Within PBEsol ΔSCF on r2SCAN geometries, a Si atom (bonded to 3 O at 1.65 to 1.70 Å and 1 Si at 2.41 Å; 1.2 Å from the defect's centre; 5.1 Å into the amorphous SiO2 from the electrode's outer plane) at an O vacancy (3.9 Å into the amorphous SiO2 from the electrode's outer plane) in a stack of TaN(001)/a-SiO2/TaN(001) stack with 4.0 extra O atoms per nm² (remark: atoms' shifts narrowly missed their lab check; one small model of the interface; the oxide's binding energies are probably too high) is found to have a Si 2p XPS peak position in binding energy (E_F = 0, calibrated to one measured peak) of 102.27 eV.

Within LAK ΔSCF on r2SCAN geometries, an added Si atom (bonded to 5 O at 1.68 to 1.79 Å; 3.2 Å into the monoclinic HfO2(010) from the electrode's outer plane) at Si on Hf's site (3.2 Å into the monoclinic HfO2(010) from the electrode's outer plane) in a stack of monoclinic HfO2(010) between Pt(111) electrodes (remark: atoms' shifts narrowly missed their lab check; one small model of the interface; atoms move off their sites; the oxide's binding energies are probably too high) is found to have a Si 2p XPS peak position in binding energy (E_F = 0, calibrated to one measured peak) of 102.54 eV.